Computed values

[DFT-r2SCAN] MnCo3Al4 (P4/mmm, No. 123) (remark: doubtful): electronic DOS in a window of about ±0.2 eV centered on the Fermi energy = 0.337 states/eV per atom, spin polarisation near the Fermi level = -23.63 %, maximum site-projected spin moment = 2.521 μ_B
[DFT-HSE06] MgScHfFe (P4mm, No. 99), (1 1 0) slab, 4.3 Å film: electronic DOS in a window of about ±0.2 eV centered on the Fermi energy = 0.693 states/eV per atom
[HSE03] TiRh2, (010) surface slab, about 12 Å thick: electronic DOS in a window of about ±0.2 eV centered on the Fermi energy = 0.650 states/eV per atom
[optB88-vdW] WRu2Zn (P4/mmm, No. 123), (1 1 0) slab, 4.3 Å film: electronic DOS in a window of about ±0.2 eV centered on the Fermi energy = 0.996 states/eV per atom
[DFT-r2SCAN] Ti2Ta2Zn (Fmmm), (010) surface, 8.7 Å film: electronic DOS in a window of about ±0.2 eV centered on the Fermi energy = 1.229 states/eV per atom
[DFT-PBEsol] HfAu5 (C2/m): electronic DOS in a window of about ±0.2 eV centered on the Fermi energy = 0.433 states/eV per atom, Hill shear modulus = 36.19 GPa, aggregate Young's modulus Y (VRH) = 101.2 GPa, Poisson's ratio (Voigt–Reuss–Hill average) = 0.399, polycrystalline longitudinal elastic wave velocity vl = 3.420 km/s, polycrystalline shear wave velocity = 1.403 km/s
[r2SCAN+SOC] rock-salt scandium arsenide (Fm-3m, No. 225), (0 0 1) slab, 13.5 Å film: electronic DOS in a window of about ±0.2 eV centered on the Fermi energy = 0.089 states/eV per atom
[DFT (LDA)] PdNiIn2 (Fm-3m, No. 225), (1 1 0) slab, 6.8 Å film: electronic DOS in a window of about ±0.2 eV centered on the Fermi energy = 0.619 states/eV per atom
[DFT-PBEsol] Sr2CuFeO3S (P4/nmm), (100) surface, 3.8 Å film: electronic DOS in a window of about ±0.2 eV centered on the Fermi energy = 0.278 states/eV per atom, spin polarisation near the Fermi level = -82.05 %, maximum site-projected spin moment = 3.480 μ_B
[DFT (LDA)] Ti2C (dititanium carbide), (100) surface slab, about 10 Å thick, with Ta for the outermost Ti: electronic DOS in a window of about ±0.2 eV centered on the Fermi energy = 0.796 states/eV per atom
[DFT-HSE06] Ti4Mo3 (R-3m, No. 166), (10-11) slab, 11.3 Å film: electronic DOS in a window of about ±0.2 eV centered on the Fermi energy = 0.903 states/eV per atom
[HISS] Co2Zn2Ga (P4/mbm, No. 127), (1 0 0) slab, 5.9 Å film: electronic DOS in a window of about ±0.2 eV centered on the Fermi energy = 0.306 states/eV per atom, spin polarisation near the Fermi level = 22.60 %, maximum site-projected spin moment = 1.875 μ_B